Q: What does DFT-r2SCAN give for silver replacing yttrium (Ag_Y) in rhombohedral yttrium oxyfluoride in R-3m, No. 166?
A: The distance from the Ag atom to its nearest neighbour, O (charge +2) is 1.96 Å, the displacement of the Ag atom from the lattice site (charge +2) is 0.88 Å, the distance from the Ag atom to its nearest neighbour, O (charge -4) is 2.57 Å and the displacement of the Ag atom from the lattice site (charge -4) is 0.86 Å.

Q: What does DD-RSH-CAM give for Ag on Ta's site in ferroelectric LiTaO3 in R3c?
A: The distance from the Ag atom to its nearest neighbour, O (charge -1) is 1.96 Å, the displacement of the Ag atom from the lattice site (charge -1) is 0.06 Å, the distance from the Ag atom to its nearest neighbour, O (charge -2) is 2.08 Å, the displacement of the Ag atom from the lattice site (charge -2) is 0.05 Å, the distance from the Ag atom to its nearest neighbour, O (charge -3) is 2.09 Å and the displacement of the Ag atom from the lattice site (charge -3) is 0.02 Å.